Calculated properties

r²SCAN+rVV10 predicts that one H2 molecule in a-HfAl2O5 (at the bottleneck of one simulation cell, centered 1.61 Å from the nearest atom of the unperturbed glass, shortest guest–host contact H···O 1.74 Å) (remark: not checked against measurements; a learned potential made the glass; bonds of the glass change; for the intact gas, which may also react with the glass; one of the path's saddles is unconfirmed, so the barrier may be too low) has an E_TS − E_gas for permeation (TS: highest point of the easiest path through the glass, gas: free-gas reference state) of 2.25 eV, an E_a for diffusion (highest transition state on the easiest route through the glass vs. the most stable site) of 2.02 eV and a change in the permeation barrier due to zero-point motion of 0.21 eV.